{"compound": "amorphous In-Ga oxide (In:Ga = 3:1)", "system": "Ga atom (with a share of the trapped electrons; neighbours O at 1.89, 1.91, 2.05 and 2.10 Å; nearest metal In at 3.05 Å; 1.62 Å from the defect) at an O vacancy (charge 0; the missing O was bonded to 3 In and 1 Ga; nearest metals Ga at 1.6 Å, In at 2.0 Å, In at 2.3 Å, In at 2.7 Å and Ga at 3.4 Å)", "method": "r2SCAN ΔSCF", "remark": "not checked against measurements; a learned potential made the glass; it may ionize in a larger cell", "Ga 2p core-level binding energy shift relative to the Ga average in the defect-free film [eV]": -0.56}